First-principles data

r2SCAN+rVV10 with HSE06 band edges gives cubic antiperovskite K3OI(110) deposited on rhombohedral ZnPdF6(01-12) a valence offset (film less substrate) of 3.29 eV and a conduction offset (film less substrate) of 1.74 eV.